We ran HSE06 (partly with r²SCAN force constants) + T-matrix and Boltzmann transport on the As_Si defect in β-Si3N4 (charge state -3, off-site As (interstitial–vacancy-like), free-carrier scattering neglected, defect concentration 1×10²⁰ cm⁻³) (remark: the same calculation in r2SCAN missed its lab check on dopants that give free carriers; the defect's scattering is probably a little low; this method makes the pure crystal's conductivity far too high) and found that its mean phonon-defect scattering rate (2 THz) is 2.3 ns⁻¹, its mean phonon-defect scattering rate (3 THz) is 210 ns⁻¹, its mean phonon-defect scattering rate (4 THz) is 200 ns⁻¹, its mean phonon-defect scattering rate (6 THz) is 210 ns⁻¹, its mean phonon-defect scattering rate (8 THz) is 230 ns⁻¹ and its mean phonon-defect scattering rate (12 THz) is 200 ns⁻¹.